According to PBEsol, a substitutional In impurity at the Ge site (next to 1 Ga and 2 Ge) in Ca3 Ga2 Ge4 (space group C2/m) (1 in every 12 substituted) has a density of states within about 0.4 eV of the Fermi energy of 0.256 states/eV per atom.
At the BEEF-vdW level, V3Rh2Pt3 (space group Pm) shows a density of states within about 0.4 eV of the Fermi energy of 1.038 states/eV per atom.
At the r2SCAN level, a substitutional Hf impurity at the Zr site (14-fold site) in κ-Zr$_{9}$Mo$_{4}$O$_{3}$ (1 in every 18 substituted) shows a density of states within about 0.4 eV of the Fermi energy of 0.631 states/eV per atom.
According to WC, hcp Al has a density of states within about 0.4 eV of the Fermi energy of 0.417 states/eV per atom.
At the rVV10 level, a neutral Pd vacancy (site 1 of 2) in Pd3 Pt1 Se8 (space group C2/m) (36 atoms per supercell) shows a density of states within about 0.4 eV of the Fermi energy of 0.416 states/eV per atom.
At the r2SCAN+SOC level, a substitutional Hf impurity at the Zr site in Ru1 V3 Zr2 (space group P6$_{3}$/mmc) (1 in every 12 substituted) shows a density of states within about 0.4 eV of the Fermi energy of 0.954 states/eV per atom.
According to HSE06, a neutral La vacancy in Ag1 La2 Si3 (space group P-6m2) (24 atoms per supercell) has a density of states within about 0.4 eV of the Fermi energy of 0.443 states/eV per atom.
According to r2SCAN, a neutral O vacancy in Ba2ScIrO6 (space group Fm-3m) (30-atom cell) has a density of states within about 0.4 eV of the Fermi energy of 0.273 states/eV per atom, a spin polarisation of the electronic states near the Fermi level of -80.30 %, a net magnetic moment of the simulation cell (spin only) of 6 Bohr magnetons and a maximum atom-resolved spin moment of 1.116 Bohr magnetons.
At the PBEsol level, a substitutional Mg impurity at the Ti site (site 3 of 3) in Al2 C2 Hf1 Ti3 (space group P3m1) (1 in every 12 substituted) shows a density of states within about 0.4 eV of the Fermi energy of 0.458 states/eV per atom.
At the SOGGA level, LaRu2Zn2C (space group P4/mmm) shows a density of states within about 0.4 eV of the Fermi energy of 0.496 states/eV per atom.
At the HSE06+D3(BJ) level, a substitutional Pb impurity at the Sb site (site 2 of 2) in Au1 Sb4 Te7 (space group P-3m1) (1 in every 12 substituted) shows a density of states within about 0.4 eV of the Fermi energy of 0.307 states/eV per atom.
According to r2SCAN, a substitutional F impurity at the O site (site 3 of 12) in Fe2 La1 O12 Sr3 Ta2 (space group P1) (4.17% F-doped) (remark: doubtful: two programs disagree under PBEsol) has a density of states within about 0.4 eV of the Fermi energy of 0.136 states/eV per atom, a spin polarisation of the electronic states near the Fermi level of -100 %, a net magnetic moment of the simulation cell (spin only) of 17 Bohr magnetons and a maximum atom-resolved spin moment of 3.759 Bohr magnetons.
At the r2SCAN level, a substitutional Si impurity at the C site (next to 4 Ta and 2 W) in C6 Ta2 Ti1 W3 (space group P4mm) (1 in every 24 substituted) shows a density of states within about 0.4 eV of the Fermi energy of 0.366 states/eV per atom.
According to HSE06, a substitutional Cd impurity at the Mg site in Mg1 Pd1 Y1 (space group P-62m) (1 in every 9 substituted) has a density of states within about 0.4 eV of the Fermi energy of 0.623 states/eV per atom.
At the r2SCAN level, Au2 Ti1 (space group I4/mmm) shows a density of states within about 0.4 eV of the Fermi energy of 0.509 states/eV per atom, a spin polarisation of the electronic states near the Fermi level of 42.39 % and a maximum atom-resolved spin moment of 0.488 Bohr magnetons.
At the r2SCAN level, a substitutional Nb impurity at the Mo site in Al1 Mo1 W2 (space group Ama2) (1 in every 8 substituted) shows a density of states within about 0.4 eV of the Fermi energy of 0.365 states/eV per atom.
At the PBEsol level, Ga1 Pd2 Y3 (space group P4/mmm) shows a density of states within about 0.4 eV of the Fermi energy of 0.628 states/eV per atom.
According to HSE06, Al4 Mo1 Pt2 Ti1 (space group Pmm2) has a density of states within about 0.4 eV of the Fermi energy of 0.458 states/eV per atom.
At the optB86b-vdW level, Cr1 Hf2 Si2 (space group P4/mbm) shows a density of states within about 0.4 eV of the Fermi energy of 0.539 states/eV per atom.
At the r2SCAN-L level, Bi2Te3-type In$_{2}$Te$_{3}$ shows a density of states within about 0.4 eV of the Fermi energy of 0.322 states/eV per atom.
According to PBEsol, a substitutional I impurity at the S site (next to 1 Ca and 3 Mo) in Chevrel phase CaMo$_{6}$S$_{8}$ (12.5% I-doped) has a density of states within about 0.4 eV of the Fermi energy of 0.430 states/eV per atom.
At the MS-B86bl level, Mo2 Si4 Ta1 Ti1 (space group Pmm2) shows a density of states within about 0.4 eV of the Fermi energy of 0.452 states/eV per atom.
At the r2SCAN+rVV10 level, Co substituting for Cu in La2AuCu2 (space group P4/mbm) (1 in 12) shows a density of states within about 0.4 eV of the Fermi energy of 0.708 states/eV per atom.
At the LDA level, Au1 Rh2 Y5 (space group Fmmm) shows a density of states within about 0.4 eV of the Fermi energy of 0.913 states/eV per atom.
According to HSE06, a substitutional Sr impurity at the La site in La1 Ru2 Si2 Y1 (space group P4mm) (25% Sr-doped) has a density of states within about 0.4 eV of the Fermi energy of 0.471 states/eV per atom.
According to r2SCAN+D3(BJ)-ATM, Cd substituting for Nb in A15 Nb3Si (space group Pm-3n) (1 in 24) has a density of states within about 0.4 eV of the Fermi energy of 0.801 states/eV per atom.
At the PBEsol level, Pd substituting for Ir (next to 12 Ir) in RuIr3 (space group P-6m2) (1 in 27) shows a density of states within about 0.4 eV of the Fermi energy of 1.018 states/eV per atom.
At the AM05 level, a substitutional Ni impurity at the Cd site in rock-salt CdO (1 in every 16 substituted) shows a density of states within about 0.4 eV of the Fermi energy of 0.220 states/eV per atom, a spin polarisation of the electronic states near the Fermi level of -30.29 %, a net magnetic moment of the simulation cell (spin only) of 2.179 Bohr magnetons and a maximum atom-resolved spin moment of 1.552 Bohr magnetons.
At the r2SCAN level, Cu substituting for Ag (10-fold site) in SrAg8Ga4 (space group P-1) (1 in 16) shows a density of states within about 0.4 eV of the Fermi energy of 0.287 states/eV per atom.
At the PBEsol level, a substitutional Pd impurity at the Ag site in Ag1 Ba3 Sr1 (space group Pm-3m) (14.3% Pd-doped) shows a density of states within about 0.4 eV of the Fermi energy of 1.134 states/eV per atom.
At the BEEF-vdW level, neutral antisite Ti on the Al sublattice (next to 3 Al, 12 Co and 1 Ti) in Al2 Co8 Nb1 Ti1 (space group P3m1) (36 atoms per supercell) shows a density of states within about 0.4 eV of the Fermi energy of 1.285 states/eV per atom, a spin polarisation of the electronic states near the Fermi level of -29.13 %, a net magnetic moment of the simulation cell (spin only) of 19.4 Bohr magnetons and a maximum atom-resolved spin moment of 1.273 Bohr magnetons.
At the r2SCAN level, neutral O at an interstitial site in Al3 Co1 Ni1 Pt1 Zr3 (space group P3) (27 atoms per supercell) shows a density of states within about 0.4 eV of the Fermi energy of 0.460 states/eV per atom.